DFT results

trigonal Mo₂Se₆W (P3m1), electron transport | HSE06 + SOC | Seebeck coefficient α for a doping density of 1e+18/cm³ at 600 K: -687 μV K⁻¹ | Seebeck coefficient α for a doping density of 1e+19/cm³ at 600 K: -489 μV K⁻¹ | Seebeck coefficient α for a doping density of 1e+20/cm³ at 600 K: -294 μV K⁻¹ | Seebeck coefficient α for a doping density of 1e+21/cm³ at 600 K: -119 μV K⁻¹
tetragonal Ba₃O₅Ti (I4/mcm), electron transport | r2SCAN + SOC | Seebeck coefficient α for a doping density of 1e+18/cm³ at 600 K: -714 μV K⁻¹ | Seebeck coefficient α for a doping density of 1e+19/cm³ at 600 K: -516 μV K⁻¹ | Seebeck coefficient α for a doping density of 1e+20/cm³ at 600 K: -319 μV K⁻¹ | Seebeck coefficient α for a doping density of 1e+21/cm³ at 600 K: -130 μV K⁻¹
tetragonal Cu₄P₈Si (I4₁/a), hole transport | HSE06 + SOC | Seebeck coefficient α for a doping density of 1e+18/cm³ at 600 K: 692 μV K⁻¹ | Seebeck coefficient α for a doping density of 1e+19/cm³ at 600 K: 494 μV K⁻¹ | Seebeck coefficient α for a doping density of 1e+20/cm³ at 600 K: 296 μV K⁻¹ | Seebeck coefficient α for a doping density of 1e+21/cm³ at 600 K: 112 μV K⁻¹
orthorhombic C₈H₆CdCl₂N₄ (Cmcm), electron transport | HSE06 + SOC | Seebeck coefficient α for a doping density of 1e+18/cm³ at 600 K: -734 μV K⁻¹ | Seebeck coefficient α for a doping density of 1e+19/cm³ at 600 K: -536 μV K⁻¹ | Seebeck coefficient α for a doping density of 1e+20/cm³ at 600 K: -337 μV K⁻¹ | Seebeck coefficient α for a doping density of 1e+21/cm³ at 600 K: -132 μV K⁻¹
Ge3SiO8 (P3221), holes | HSE06 + SOC (remark: The holes are so heavy that they may hop rather than move in bands, which the calculation assumes) | Seebeck coefficient α for a doping density of 1e+18/cm³ at 600 K: 856 μV K⁻¹ | Seebeck coefficient α for a doping density of 1e+19/cm³ at 600 K: 658 μV K⁻¹ | Seebeck coefficient α for a doping density of 1e+20/cm³ at 600 K: 460 μV K⁻¹ | Seebeck coefficient α for a doping density of 1e+21/cm³ at 600 K: 262 μV K⁻¹
orthorhombic BiCuSe₂ (Pnma), hole transport | r2SCAN + SOC (remark: The undoped crystal's own electrons and holes change the coefficient by 10 μV/K or more up to 10¹⁹ per cm³ at 600 K and up to 10²⁰ at 900 K, and the second set's often at heavier doping and lower temperature too. Those values, of which some even have their sign reversed, hang on the gap, and on giving electrons and holes the same relaxation time. r2SCAN usually makes a gap too narrow. HSE06 gives these bands a gap of 0.75 eV) | Seebeck coefficient α for a doping density of 1e+18/cm³ at 600 K: -178 μV K⁻¹ | Seebeck coefficient α for a doping density of 1e+19/cm³ at 600 K: 116 μV K⁻¹ | Seebeck coefficient α for a doping density of 1e+20/cm³ at 600 K: 300 μV K⁻¹ | Seebeck coefficient α for a doping density of 1e+21/cm³ at 600 K: 134 μV K⁻¹
B32 lithium aluminide, hole transport | HSE06 + SOC | Seebeck coefficient α for a doping density of 1e+18/cm³ at 600 K: -19 μV K⁻¹ | Seebeck coefficient α for a doping density of 1e+19/cm³ at 600 K: -19 μV K⁻¹ | Seebeck coefficient α for a doping density of 1e+20/cm³ at 600 K: -14 μV K⁻¹ | Seebeck coefficient α for a doping density of 1e+21/cm³ at 600 K: 31 μV K⁻¹
La2Si3O9 (P63/m), holes | r2SCAN + SOC | Seebeck coefficient α for a doping density of 1e+18/cm³ at 600 K: 763 μV K⁻¹ | Seebeck coefficient α for a doping density of 1e+19/cm³ at 600 K: 564 μV K⁻¹ | Seebeck coefficient α for a doping density of 1e+20/cm³ at 600 K: 366 μV K⁻¹ | Seebeck coefficient α for a doping density of 1e+21/cm³ at 600 K: 168 μV K⁻¹